Within DFT (PBEsol), the (001) surface of ScCr2Te4 (C2/m) (18.4 Å film) is found to have a vacuum work function of 4.95 eV.